crystal	symmetry	theory	result
rhombohedral Hf3ZrO(0001) slab	R3	r2SCAN meta-GGA	surface energy 1.86 J/m2
cubic Ga3Se4	P-43m	r²SCAN+rVV10	volume 25.3 Å³/atom